Formula; Symmetry; Case; Functional; Remark; Result
wurtzite AlN; P63mc; Mg on Al's site next to Si on Al's site, charge +1, spin 1/2, about C1 symmetry, nucleus: Al with 4 N at 1.86 to 1.91 Å, 1.9 Å from the atom with the most spin; PBEsol on HSE06 geometries; the sign means little, as η is near 1; quadrupole coupling constant C_Q(²⁷Al) -4.10 MHz
cubic aluminum monophosphide; -; Ag_{i}, Δμ_i = 0 for all elements, relative to the elemental phases; r2SCAN with HSE06 band edges; "a lower state may be missing; not checked against measurements"; "defect formation enthalpy with the Fermi energy at midgap 1.98 eV; lowest-formation-energy charge state at midgap 1 e"
magnesium monoxide; -; nearest-neighbor v_{O}–Li_{Mg} pair, charge state +1; r2SCAN meta-GGA; such values missed their lab check; "O 1s binding-energy shift from the defect-free crystal in the initial-state approximation (average of 4 atoms 2.3 Å from the defect center) 0.18 eV; O 1s binding energy shift relative to defect-free bulk in the initial-state approximation (single atom 3.1 Å from the defect centre) -0.03 eV; O 1s binding-energy shift from the defect-free crystal in the initial-state approximation (average of 4 atoms 3.8 Å from the defect center) 0.69 eV"
amorphous Ga-Zn oxide (Ga:Zn = 1:2); -; "Ga atom (bonded to 4 O; 2.63 Å from the defect) at interstitial H (charge -1; as H on metal; nearest metals Ga at 1.7 Å, Zn at 1.7 Å, Ga at 2.6 Å, Zn at 2.9 Å and Zn at 3.3 Å)"; r2SCAN meta-GGA; "not checked against measurements; a learned potential made the glass; usually not the lowest form at this charge; without the cell's charged background, about 0.2 eV higher per unit of positive charge; with the core hole its sign may differ"; "Ga 1s binding energy shift without final-state effects, relative to the Ga average in the defect-free film -0.37 eV; Ga 1s binding energy shift without final-state effects, relative to the same atom in the absence of the defect 0.11 eV"
single Si vacancy in the near-interface region of SiO2 on (111)-oriented Si; -; on the Si side, 1.5 Å from interface 2, site with 4 Si nearest neighbors, Fermi level at the Si valence band maximum, Si reservoir; r2SCAN meta-GGA; "one site in one model; includes a wider rearrangement of the stack; the carrier is trapped on other atoms nearby; not checked against measurements"; formation energy (q = -1) 4.06 eV
the reaction N2H4* → NH2NH* + H* on Mo(110) precovered with 2.3 acac per nm²; -; 1.75 nm² cell, acac: acetylacetonate; optB88-vdW//rev-vdW-DF2; "not checked against measurements; the layer has a lower arrangement that the search missed"; ΔE_rxn (species adsorbed separately) -0.49 eV
hydroxylated monoclinic HfO2(-111), with 2.3 terminal OH and 2.3 bridging OH per nm²; -; "surface O atom (bonded to H and Hf, and to Hf of the adsorbate; donating an H bond to O; 0.1 Å above the adsorbate-free surface's top heavy atom) beside intact adsorbed HfCp2Cl2, coverage 0.76 per nm²"; r2SCAN ΔSCF on r2SCAN+rVV10 geometries; its lab check passed, but had no case like this; "O 1s binding energy (referenced to the vacuum level of the adsorbate-free surface, calibrated to one measured line) 536.34 eV; O 1s chemical shift referenced to the substrate's own O 1s line 1.14 eV; initial-state contribution to the O 1s core-level shift relative to the substrate peak 0.41 eV; screening component of the substrate-referenced oxygen 1s binding-energy shift 0.73 eV"
cubic diamond (carbon); -; Se_{C}, total magnetic moment 1 μB for q = +1 and 0 μB for q = 0; DD-r2SCAN; such barriers missed their lab check, and real ones can be far lower; Marcus barrier height for electron trapping at the defect with charge +1 0.74 eV
initially bare α-quartz SiO2(0001), closed by siloxane bridges, after replacing 3.5 O per nm² by S; -; reaction O(surface) + H2S(g) → S(surface) + H2O(g), 1.44 nm² cell; HSE06//r2SCAN+rVV10; not checked against measurements; "integral reaction energy at this coverage, averaged from zero coverage 1.28 eV; mean ΔE_rxn from 2.8 nm⁻² up to this coverage 0.89 eV"
α-Al2O3(1-102), hydroxylated with 4.1 singly coordinated (terminal) OH and 4.1 bridging OH per nm²; -; ordered monolayer of the aminosilane C10H17NSi (O-H* + R-SiMe2(NMe2) → O-SiMe2R* + HNMe2, R = phenyl), 2.74 × 10¹⁴ molecules/cm², 2 per cell; BEEF-vdW on rev-vdW-DF2 geometries; "this kind of calculation missed its lab check; such changes were mostly too negative"; ΔΦ (vacuum level shift, no band bending) 0.12 eV
zinc monoselenide; -; nearest-neighbor v_{Se}–N_{Se} pair, charge -1, Cs symmetry, local vibrational mode: the 2nd highest of 4; r2SCAN meta-GGA; the structure may be metastable in r2SCAN; "mode kinetic energy fraction on the defect N 0.92; mode KE fraction on one Zn at 1.98 Å from defect N (higher of 2 values) 0.04; squared amplitude of the normalised mass-weighted eigenvector on a Zn atom 1.98 Å from the defect N, smaller of 2 such values 0.04; angle between ⟨110⟩ and the displacement of the defect N atom 1 deg"
monoclinic zirconium(IV) oxide; -; nearest-neighbor O_{i}–Ti_{Zr} pair, charge +1, spin 1/2, about C1 symmetry, nucleus: Zr with 8 O at 2.10 to 2.37 Å, 2.2 Å from the atom with the most spin; HSE06 hybrid DFT; "the isotropic part is numerically unsure by about 3 MHz; the isotropic part lacks core polarization"; a_iso(⁹¹Zr) 9.44 MHz